When Sr4ZnO5 (C2/m) is calculated with r²SCAN, the density ρ is 5.13 g/cc, the formation energy with respect to competing phases is 19 meV per atom and the E_coh per atom is 4.98 eV/atom.

When CrZrSe3F (P-1) is calculated with r²SCAN+rVV10, the density ρ is 5.25 g/cc, the formation energy with respect to competing phases is 48 meV per atom, the E_coh per atom is 4.86 eV/atom and the electronic DOS g(EF) is 0.06 per eV per atom.

When Zn2HfO4 (Cc) is calculated with r²SCAN, the density ρ is 7.34 g/cc, the formation energy with respect to competing phases is 52 meV per atom and the E_coh per atom is 5.46 eV/atom.

We ran r²SCAN+U+rVV10 on K2Fe2O(BO3)2 (P321) and found that its density ρ is 2.88 g/cc and its formation energy with respect to competing phases is 38 meV per atom.

When SiB2O5 (C2221) is calculated with r²SCAN+rVV10, the density ρ is 2.35 g/cc, the formation energy with respect to competing phases is 46 meV per atom and the E_coh per atom is 6.67 eV/atom.

When AgI (F-43m) is measured, the density is 5.69 g/cm³ (miersite, cubic, 298 K, X-ray cell volume). When AgI (phase not stated) is measured, the cohesive energy is 108.5 kcal/mol (298 K). We ran r²SCAN+rVV10 on zinc-blende silver monoiodide and found that its density ρ is 5.63 g/cc, its formation energy with respect to competing phases is 22 meV per atom and its E_coh per atom is 2.56 eV/atom.

When Ir4O7 (Imma) (no spin) is calculated with r²SCAN, the density ρ is 12.22 g/cc, the E_coh per atom is 5.09 eV/atom and the electronic DOS g(EF) is 0.511 per eV per atom.

Measurements on La2FeS4 (monoclinic superstructure) find a density of 4.98 g/cm³ (X-ray density, X-ray diffraction). When La2FeS4 (I-4m2) is calculated with r²SCAN+rVV10, the density ρ is 4.62 g/cc, the formation energy with respect to competing phases is 63 meV per atom, the E_coh per atom is 5.57 eV/atom and the electronic DOS g(EF) is 0.26 per eV per atom.

We ran r²SCAN on BaAg3P (P3m1) and found that its density ρ is 7.16 g/cc, its formation energy with respect to competing phases is 33 meV per atom, its E_coh per atom is 3.31 eV/atom and its electronic DOS g(EF) is 0.13 per eV per atom.

When ScIn5S4 (Pm) is calculated with r²SCAN+rVV10, the density ρ is 4.90 g/cc, the formation energy with respect to competing phases is 50 meV per atom, the E_coh per atom is 3.83 eV/atom and the electronic DOS g(EF) is 0.13 per eV per atom.

We ran r²SCAN+rVV10 on BAsO3Se (P-1) and found that its density ρ is 3.96 g/cc, its formation energy with respect to competing phases is 42 meV per atom and its E_coh per atom is 5.01 eV/atom.

We ran r²SCAN on LiMn2Pd3 (P2/m) and found that its density ρ is 8.38 g/cc, its formation energy with respect to competing phases is 4 meV per atom, its E_coh per atom is 3.89 eV/atom and its electronic DOS g(EF) is 0.26 per eV per atom.

When BaO (Fm-3m) is measured, the cohesive energy is 984 kJ/mol (heats of formation). When BaO (halite type, Fm-3m) is measured, the density is 6.02 g/cm³. We ran r²SCAN on BaO (I4/m) and found that its density ρ is 4.03 g/cc, its formation energy with respect to competing phases is 168 meV per atom and its E_coh per atom is 5.03 eV/atom.

We ran r²SCAN+rVV10 on BiGeSe4 (P-1) and found that its density ρ is 5.51 g/cc, its formation energy with respect to competing phases is 101 meV per atom and its E_coh per atom is 3.14 eV/atom.

We ran r²SCAN+rVV10 on Pt2TiSiS6 (Cmcm) and found that its density ρ is 5.75 g/cc, its formation energy with respect to competing phases is 141 meV per atom, its E_coh per atom is 4.79 eV/atom and its electronic DOS g(EF) is 0.21 per eV per atom.

When BaBiCuF7 (P21/c) is calculated with r²SCAN, the density ρ is 6.18 g/cc, the formation energy with respect to competing phases is 27 meV per atom and the E_coh per atom is 4.29 eV/atom.

We ran r²SCAN+rVV10 on LaHfSbO6 (P21/c) and found that its density ρ is 7.41 g/cc, its formation energy with respect to competing phases is 35 meV per atom and its E_coh per atom is 6.43 eV/atom.

We ran r²SCAN on Cu2Mg2O3 (Pmn21) and found that its density ρ is 5.43 g/cc, its formation energy with respect to competing phases is 54 meV per atom, its E_coh per atom is 4.68 eV/atom and its electronic DOS g(EF) is 0.06 per eV per atom.

When BaSn2AsN (P-1) is calculated with r²SCAN, the density ρ is 4.61 g/cc, the formation energy with respect to competing phases is 68 meV per atom, the E_coh per atom is 3.74 eV/atom and the electronic DOS g(EF) is 0.08 per eV per atom.

When MnFe6In5O18 (Pnnm) is calculated with r²SCAN+U+rVV10, the density ρ is 6.01 g/cc and the formation energy with respect to competing phases is 31 meV per atom.

We ran r²SCAN on BaSrCu2S3 (C2/m) and found that its density ρ is 4.74 g/cc, its formation energy with respect to competing phases is 52 meV per atom and its E_coh per atom is 4.39 eV/atom.

We ran r²SCAN on Sr3CoNbN4 (P-1) and found that its density ρ is 4.40 g/cc, its formation energy with respect to competing phases is 137 meV per atom and its E_coh per atom is 4.89 eV/atom.

We ran r²SCAN on Li3In2Se4F (I-4m2) and found that its density ρ is 4.39 g/cc, its formation energy with respect to competing phases is 72 meV per atom and its E_coh per atom is 3.46 eV/atom.

We ran r²SCAN+rVV10 on ZrNO4 (C2/m) and found that its density ρ is 3.32 g/cc, its formation energy with respect to competing phases is 257 meV per atom and its E_coh per atom is 5.46 eV/atom.

We ran r²SCAN on MgNb2N4 (Fd-3m) and found that its density ρ is 5.19 g/cc, its formation energy with respect to competing phases is 82 meV per atom and its E_coh per atom is 5.92 eV/atom.

We ran r²SCAN on BaLaSbO5 (I4/mmm) and found that its density ρ is 5.90 g/cc, its formation energy with respect to competing phases is 166 meV per atom and its E_coh per atom is 5.44 eV/atom.

We ran r²SCAN on Ti2MoCr (C2/m) and found that its density ρ is 6.50 g/cc, its formation energy with respect to competing phases is 53 meV per atom, its E_coh per atom is 4.63 eV/atom and its electronic DOS g(EF) is 0.92 per eV per atom.

When CsMnIrH6 (P6322) is calculated with r²SCAN, the density ρ is 4.97 g/cc, the formation energy with respect to competing phases is -36 meV per atom and the E_coh per atom is 3.10 eV/atom.

We ran r²SCAN+rVV10 on Cd4AlPTe4 (P21) and found that its density ρ is 5.36 g/cc, its formation energy with respect to competing phases is 85 meV per atom and its E_coh per atom is 2.74 eV/atom.

We ran r²SCAN on W2SiO6 (P21/c) and found that its density ρ is 7.82 g/cc, its formation energy with respect to competing phases is 80 meV per atom, its E_coh per atom is 6.51 eV/atom and its electronic DOS g(EF) is 0.06 per eV per atom.

In the lab, CuSe (P63/mmc) shows a cohesive energy of 603 kJ/mol (heats of formation). In the lab, CuSe (klockmannite, P63/mmc) shows a density of 6.122 g/cm³ (298 K, X-ray density). When cupric selenide (CuSe) (F-43m) (no spin) is calculated with r²SCAN+rVV10, the density ρ is 5.96 g/cc, the E_coh per atom is 3.59 eV/atom and the electronic DOS g(EF) is 0.791 per eV per atom.

We ran r²SCAN on Cr14Ni3Al4B14 (Cmmm) and found that its density ρ is 6.13 g/cc, its formation energy with respect to competing phases is 6 meV per atom, its E_coh per atom is 5.14 eV/atom and its electronic DOS g(EF) is 0.42 per eV per atom.